CdO (cadmium oxide) [R3m, #160] by r2SCAN meta-GGA => non-SOC r2SCAN band gap 0.12 eV; vs expt.: CdO (Fm-3m): optical gap 2.5 eV (direct)